{"compound": "rhombohedral Nb5Ta2", "space_group": "No. 166", "method": "PBEsol", "DOS within ~0.2 eV of EF [states/eV per atom]": 1.429, "GH [GPa]": 43.12, "Young's modulus (Voigt–Reuss–Hill average) [GPa]": 120.2, "C11 [GPa]": 241.8, "C12 [GPa]": 159.2, "C13 [GPa]": 164.6}